First-principles data

Task: estimate the r²SCAN+rVV10 result for Ta(NMe2)5 adsorbed on α-cristobalite SiO2(101) with 4.9 F per nm² (coverage 0.61 per nm², intact).
Answer: nearest nonbonded approach of adsorbate Ta to surface F 3.77 Å